## clean (110) surface of molybdenum, reaction [C2H5O]* + Ru(tmm)(CO)3 → [C2H5O]Ru(tmm)(CO)2* + CO (Ru(tmm)(CO)3 = tricarbonyl(trimethylenemethane)ruthenium) at a full inhibitor layer of ethanol (bound by EtOH → C2H5O* + ½ H2; 5.9 per nm²), less one molecule per cell,, surface cell area 1.54 nm², p = 10 Pa
transition-state theory on r2SCAN+rVV10 results
remark: not checked against measurements; a lower path may exist; from a constrained structure, not a true saddle; the reference layer relaxed to a lower form; the top may be a constrained point on the way into the layer; with estimated vibrations
log10 A (s⁻¹), reaction from the adsorbed state, 250 °C: 13.5
lg(k/s⁻¹) for the reaction starting from the adsorbed state, 250 °C: 3.9

## pristine (100) surface of TiN, reaction Mo(cht)(CO)3 → C10H7MoO3* + H* (by C-H scission, on the surface's metal atoms; Mo(cht)(CO)3 = tricarbonyl(cycloheptatriene)molybdenum), surface cell area 1.16 nm², p = 10 Pa
transition-state theory on r2SCAN+rVV10 results
remark: this method missed its lab check on sticking probabilities; the adsorbed molecule has a nearly broken bond; with estimated vibrations
log10 A (s⁻¹), reaction from the adsorbed state, 250 °C: 12.3
lg(k/s⁻¹) for the reaction starting from the adsorbed state, 250 °C: -2.5

## amorphous Si3N4 film surface with NH2 and NH site densities of 4.3 and 4.3 nm⁻², respectively, reaction [C5H7O2]* + Hf(NO3)4 → NO3* + [C5H7O2]Hf(NO3)3 at a full inhibitor layer of acetylacetone (enol) (bound by Hacac + NH2* → C5H7O2* + NH3; 3.4 per nm²), less one molecule per cell,, surface cell area 1.16 nm², p = 10 Pa
transition-state theory on r2SCAN+rVV10 results
remark: not checked against measurements; from a constrained structure, not a true saddle; its edge-sharing tetrahedra may be unusually reactive; one patch of a glass that a learned potential made; the slab has a lower form; with estimated vibrations
log10 A (s⁻¹), reaction from the adsorbed state, 250 °C: 13.1
lg(k/s⁻¹) for the reaction starting from the adsorbed state, 250 °C: -13.3

## clean (111) surface of copper, reaction [C4H9S]* + Hf(OiPr)4 → OiPr* + [C4H9S]Hf(OiPr)3* (Hf(OiPr)4 = tetraisopropoxohafnium) at a full inhibitor layer of butanethiol (bound by BuSH → C4H9S* + ½ H2; 6.1 per nm²), surface cell area 1.48 nm², p = 10 Pa
transition-state theory on r2SCAN+rVV10 results
remark: not checked against measurements; a higher saddle may lie on the way; a surface atom is drawn up, over an unknown barrier; an inhibitor lifts off the surface, over an unknown barrier; an unconfirmed saddle; with estimated vibrations
log10 A (s⁻¹), reaction from the adsorbed state, 250 °C: 11.9
lg(k/s⁻¹) for the reaction starting from the adsorbed state, 250 °C: -18.6

## a-Al2O3 slab with 7.2 surface OH per nm², reaction O-[C4H12NSi]* + HfCl4 → O-HfCl3* + [C4H12NSi]Cl at a full inhibitor layer of bis(dimethylamino)dimethylsilane (bound by SiMe2(NMe2)2 + H* → SiC4H12N* + C2H7N; 1.8 per nm²), surface cell area 1.11 nm², p = 10 Pa
transition-state theory on r2SCAN+rVV10 results
remark: not checked against measurements; an unconfirmed saddle; one patch of a glass that a learned potential made; the slab has a lower form; with estimated vibrations
log10 A (s⁻¹), reaction from the adsorbed state, 250 °C: 13.1
lg(k/s⁻¹) for the reaction starting from the adsorbed state, 250 °C: -7.4

## clean (110) surface of tungsten, reaction [S]* + AlMe3 → Me* + [S]AlMe2* (AlMe3 = trimethylaluminium) at a full inhibitor layer of butanethiol (bound by BuSH → C4H9* + S* + ½ H2; 2.7 per nm²), surface cell area 1.48 nm², p = 10 Pa
transition-state theory on r2SCAN+rVV10 results
remark: not checked against measurements; with estimated vibrations
log10 A (s⁻¹), reaction from the adsorbed state, 250 °C: 13.1
lg(k/s⁻¹) for the reaction starting from the adsorbed state, 250 °C: 0.9

## a-SiO2 slab with 4.1 surface OH per nm², reaction Mo(cht)(CO)3 → Mo(cht)(CO)2* + CO (Mo(cht)(CO)3 = tricarbonyl(cycloheptatriene)molybdenum) at a full inhibitor layer of butylphosphonic acid (bound by BuPO3H2 + OH* → PC4H10O3* + H2O; 3.4 per nm²), surface cell area 1.45 nm², p = 10 Pa
transition-state theory on r2SCAN+rVV10 results
remark: not checked against measurements; from a constrained structure, not a true saddle; one patch of a glass that a learned potential made; the slab has a lower form; with estimated vibrations
log10 A (s⁻¹), reaction from the adsorbed state, 250 °C: 12.8
lg(k/s⁻¹) for the reaction starting from the adsorbed state, 250 °C: -23.1

## bare Ru(0001), reaction HfCp(OMe)3 → Hf(C5H5)(OMe)2* + OMe* (HfCp(OMe)3 = (cyclopentadienyl)trimethoxohafnium) at a full inhibitor layer of butanethiol (bound by BuSH → C4H9S* + ½ H2; 5.7 per nm²), less one molecule per cell,, 1.57 nm² cell, gas at 10 Pa
transition-state theory on r2SCAN+rVV10 results
remark: not checked against measurements; from a constrained structure, not a true saddle; with estimated vibrations
log10 A (s⁻¹), reaction from the adsorbed state, 250 °C: 9.1
lg(k/s⁻¹) for the reaction starting from the adsorbed state, 250 °C: -23.5

## a-HfO2 slab with 6.7 surface OH per nm², reaction HfCl4 → HfCl3* + Cl* at a full inhibitor layer of trimethoxy(phenyl)silane (bound by SiPh(OMe)3 + H* → SiC8H11O2* + CH4O; 2.5 per nm²), surface cell area 1.19 nm², p = 10 Pa
transition-state theory on r2SCAN+rVV10 results
remark: not checked against measurements; an unconfirmed saddle; one patch of a glass that a learned potential made; with estimated vibrations
log10 A (s⁻¹), reaction from the adsorbed state, 250 °C: 13.2
lg(k/s⁻¹) for the reaction starting from the adsorbed state, 250 °C: -6.5

## a-TiO2 slab with 4.1 surface OH per nm², reaction O-H* + MoCl5 → O-MoCl4* + HCl at a full inhibitor layer of butanethiol (bound by BuSH + OH* → C4H9S* + H2O; 2.7 per nm²), surface cell area 1.46 nm², p = 10 Pa
transition-state theory on r2SCAN+rVV10 results
remark: not checked against measurements; a lower path may exist; an unconfirmed saddle; one patch of a glass that a learned potential made; with estimated vibrations
log10 A (s⁻¹), reaction from the adsorbed state, 400 °C: 13.2
lg(k/s⁻¹) for the reaction starting from the adsorbed state, 400 °C: 0.9